Calculated properties

Compound, Space group, Case, Method, Remark, Total spin magnetic moment of the cell [μ_B], Largest local magnetic moment (spin contribution) [μ_B]
2H-WSe₂, -, "substitutional As on the Se site, under +4.5% of biaxial strain in the (0001) plane, 1 in 16", HSE, doubtful, 0.000, 0.000
ScAl₃O₆, "R3, No. 146", "substitutional Zn on the Sc site, 1 in 4", PBE+U, -, 1, 0.094
wolframite InTaO4, P2/c, "neutral In vacancy, 24-atom cell", r2SCAN+rVV10, -, 3, 0.642
MgSiN2, P3m1, "C substituting for N (3-fold site), 1 in 18", PBE+D3, "doubtful: the moment doesn't fit the electron count, so bands are partly filled on this k-mesh", 0.771, 0.123
ordered Ge₀.₅Si₀.₅O₂, "Cmmm, No. 65", "substitutional N on the O site (next to 1 Ge and 2 Si), under +1% of biaxial strain in the (001) plane ({001} on the underlying tetragonal axes), 25% N", GGA-PBE, -, 1, 0.571
MnHgSe₂, "Cm, No. 8", "substitutional Cu on the Mn site, 1 in 8", r²SCAN, "doubtful: the moment doesn't fit the electron count, so bands are partly filled on this k-mesh", 4.971, 4.252
wurtzite AlN, "P6₃mc, No. 186", "substitutional C on the N site, 12.5% C", DFT-LDA, -, 1, 0.371
Bi2FeAlO6, R3, "Ti substituting for Bi (site 2 of 2), 1 in 8", r²SCAN, not the ground state, 19, 4.080